Simulation summary

When a neutral vacant yttrium site in a sheet of YHBrI (36-atom supercell, referenced to the pure elements) is calculated with DFT-HSE06, the ΔE_f is 10.1 eV.
We ran DFT-r2SCAN on Zr₄Ta₂Si₃C₂ (C2) and found that its transverse wave speed c_T in a polycrystalline solid is 2.692 km/s and its Debye temperature (elastic) is 348.6 K.
When C15 YbFe₂ is calculated with DFT (LDA), the electronic density of states near the Fermi level (within about 0.4 eV) is 3.546 states/eV per atom, the spin polarization near E_F is -26.12 % and the largest on-site spin moment is 1.348 μ_B.
When a (110) slab of RuPtP (F4̄3m) (d_slab = 3.9 Å) is calculated with DFT-r2SCAN, the electronic density of states near the Fermi level (within about 0.2 eV) is 1.184 states/eV per atom.
When Zr substituting for W (11-fold site) in WAl3 (C2/m) (12.5% Zr) is calculated with DFT-r2SCAN, the electronic density of states near the Fermi level (within about 0.4 eV) is 0.264 states/eV per atom.
We ran DFT-r2SCAN on Nb₂Te (C2/m) and found that its mean atomic volume is 21 Å3/atom.
When FeNiGa₆ (Pmn2₁) is calculated with DFT-PBEsol, the electronic density of states near the Fermi level (within about 0.4 eV) is 0.341 states/eV per atom and the excess enthalpy over a mechanical mixture of P42/mnm NiGa₃ and P42/mnm FeGa₃ is -12.66 meV/atom.
When AlB₂As₃ (P3m1) is calculated with TPSS, the calculated largest gap near E_F is 0.403 eV and the calculated energy gap between occupied and unoccupied states is 0.403 eV.
When GaSiGe₂C₃N (Pm) is calculated with DFT-PBEsol, the ΔH_f is 0.0 eV atom⁻¹.
When a (110) slab of Zr₃PdZn₂ (P4/mmm) (d_slab = 9.4 Å) is calculated with DFT-HSE06, the calculated band-gap energy is 0.0 eV.
We ran DFT-r2SCAN on Cs2AgAuBr3Cl3 (Fmm2) and found that its electron effective mass m* is 0.31 mₑ.
We ran DFT (LDA) on neutral interstitial arsenic in HfZrTiPdNi₃As₄ (P1) (33-atom supercell, referenced to the pure elements) (remark: doubtful: it includes the strain energy of another functional's geometry) and found that its ΔE_f is 1.3 eV.